DFT results

Ce<sub>2</sub>O<sub>2</sub>S [P-3m1], (11-20)-oriented surface, 5.9 Å thin film / PBEsol / DOS near E<sub>F</sub> (about ±0.2 eV): 2.642 states/eV per atom / spin polarisation in the vicinity of the Fermi level: 87.98 % / maximum site-projected spin moment: 0.713 μB
In<sub>3</sub>Zn<sub>2</sub> [P4/mbm] / LDA / DOS near E<sub>F</sub> (about ±0.2 eV): 0.378 states/eV per atom
MgRh4Ge6 [I-42m], (001) surface, 13.6 Å film / HSE06 / DOS near E<sub>F</sub> (about ±0.2 eV): 0.237 states/eV per atom
Pd<sub>2</sub>Ge<sub>3</sub> [Pnma], (100)-oriented surface, 8.4 Å thin film / optPBE-vdW (remark: doubtful) / DOS near E<sub>F</sub> (about ±0.2 eV): 0.652 states/eV per atom